Within HSE06@PBE, Ge substituting for Al in AlB3N4 (space group Pm) (1 in 4) is found to have a calculated widest gap near the Fermi level of 1.359 eV, a calculated gap between filled and empty levels of 1.078 eV, a net spin moment of the cell of 1 μB and a largest spin moment on one atom of 0.155 μB.
Within PBEsol, the point defect N_{S} in Mg2SO (space group P4/mmm, No. 123) (under +0.5% of biaxial strain in the (001) plane, 1 in 8) is found to have a lattice constant a of 3.418 Å, a lattice constant c of 4.660 Å, a mean distance from the doped site to its 6 nearest neighbours of 2.165 Å and a change in volume per atom of -1.768 %.